First-principles data

Calculations on the reaction SiCl3* → SiCl2* + Cl* on Si-terminated MnP-type RhSi(011) (axes b < a < c) with optB88-vdW//rev-vdW-DF2 (remark: not checked against measurements) yield a ΔE$_{rxn}$ (species adsorbed separately) of -0.64 eV. Calculations on Ta single atom + V_S(top) + V_S(bottom), nearest pair, in free-standing 1T-TiS$_{2}$ monolayer (in its most strongly bound position) with r2SCAN+rVV10 (remark: a lower state that displaces an atom of the sheet isn't counted) yield a perpendicular distance from the mid-plane of the sheet of 0.13 Å, a Q$_{B}$(Ta) of 1.81 e, a minimum Ta–S distance of 2.42 Å and a minimum Ta–Ti distance of 2.79 Å.